Calculated properties

| Compound | System | Method | Remark | Overall barrier (largest rise from any state to a later one, desorption included) [eV] |
|---|---|---|---|---|
| hydroxyl-covered β-Ga₂O₃(010) surface bearing 5.8 terminal and 5.8 bridging OH groups nm⁻² | reaction O-H* + SnCl4 → O-SnCl3* + HCl (first ligand exchange), 1.37 nm² cell | HSE06-D3(BJ)//r2SCAN+rVV10 | r2SCAN+rVV10 missed its lab check on barriers; the path ends above the lowest product, and the step's own rise may be far lower | 1.42 |
| hydroxylated monoclinic ZrO2(-111), with 2.3 terminal OH, 2.3 bridging OH and 2.3 H2O per nm² | reaction O-H* + ZrCp(NMe2)3 → O-Zr(C5H5)(NMe2)2* + HNMe2 (first ligand exchange), 1.33 nm² cell | rev-vdW-DF2//r2SCAN+rVV10 | r2SCAN+rVV10 missed its lab check on barriers; a lower path may exist; includes a rearrangement after desorption | 0.19 |